Formula; Symmetry; Case; Functional; Remark; Mean electron effective mass [electron masses]
tetragonal Ruddlesden-Popper Sr₃Hf₂O₇; -; -; RPBE; -; 0.50
ordered CdS₀.₅Se₀.₅; -; 2D sheet; PBEsol; doubtful: the gap is so narrow that the bands may be inverted; 0.44
ordered InTe₀.₂₅Se₀.₂₅S₀.₅; P3m1; -; r²SCAN+rVV10; -; 0.11
MgHfSi₂O₇; C2; under biaxial strain of +1.2% in the (010) plane; r²SCAN+D3(BJ)-ATM; -; 0.66
GeTiO₄; Pmn2₁; same cell size and shape as GeSiO₄; PBEsol; -; 1.10
KGaF₄ (potassium tetrafluorogallate); I-4m2; -; PBEsol; -; 0.68
strontium zirconium titanium oxide (Sr₃Zr₂TiO₉); Cmmm; [010], [100] shear strain component = +1.5%; PBEsol; -; 0.65
Cd₃BeS₂Se₂; Cmm2; -; PBEsol+SOC; -; 0.14
B3Al3N5P; P3m1; -; rev-vdW-DF2; doubtful; 0.72
ilmenite magnesium metatitanate; -; under biaxial strain of +1% in the (0001) plane; PBE; -; 3.55
SrPbTi2O6; I-42m; -; PBEsol; doubtful; 0.62
copper niobium oxide (CuNbO₃); R3c; -; LDA+U; -; 0.68
Ag2GaAlS4; I-4; -; WC; -; 0.18
strontium calcium titanium oxide (Sr₂CaTi₂O₇); I4mm; +1.5% axial strain along [001] at fixed cross-section; PBE; -; 0.61
zinc gallium oxide (Zn₄Ga₂O₇); P6₃/mmc; under uniaxial strain of +0.75% in the [11-20] direction; PBEsol; -; 0.17
ordered LuGa₀.₅Al₀.₅O₃; R3; -; r2SCAN; -; 0.40
ordered W₀.₂₅Mo₀.₇₅S₂; P-6m2; under biaxial strain of +1% in the (0001) plane, other dimensions fixed; GFN1-xTB (tight binding); doubtful: it relaxed to a cell whose proportions differ from the given one's by over 8%; 0.84
Mg4PbSiO8; F-43m; +1% biaxial strain in the (111) plane; PBE; -; 0.26
sodium cobalt tin oxide (Na₂CoSnO₄); C2/m; under biaxial strain of +2% in the (001) plane, other dimensions fixed; r2SCAN; doubtful: the result may have an error that comes from the set-up or the analysis; 0.40
mercury zinc sulfide (HgZn₂S₃); P3m1; under biaxial strain of +1% in the (0001) plane, other dimensions fixed; r2SCAN; -; 0.15
PbSrHfTiO₆; F-43m; -; PBE; -; 0.75
ordered W₀.₅Mo₀.₅S₂; P-6m2; -; LDA; -; 0.53
ordered TiPtGe₀.₅Si₀.₅; R3m; under biaxial strain of +2% in the (11-20) plane, other dimensions fixed; PW91; doubtful; 0.54
BaCaMgTeO₆; F-43m; -; PBEsol; -; 0.36
InScO3; R32; -; vdW-DF-cx; -; 0.34
ordered Mg₀.₇₅Zn₀.₂₅Te₀.₈₇₅Se₀.₁₂₅; Imm2; under biaxial strain of -0.75% in the (001) plane; LDA; -; 0.25
calcite-type strontium carbonate; -; under uniaxial strain of -3% in the [1-100] direction; PBEsol; -; 0.73
potassium lanthanum titanium oxide (KLaTi₂O₆); P4/mmm; -; PBE; -; 0.57
YGaSc₂Al₂N₆; C2; 4 GPa; PBEsol; -; 0.39
ordered In₀.₅GaAl₀.₅O₃; R3; under biaxial strain of +2.4% in the (0001) plane; PBEsol; -; 0.22
ordered W₀.₇₅Mo₀.₂₅Se₂; Pmm2; under biaxial strain of +4.5% in the (010) plane; GFN1-xTB (tight binding); -; 0.81
montroydite (mercury(II) oxide); -; [001], [100] shear strain component = +1.5%; r²SCAN+D3(BJ); doubtful; 1.06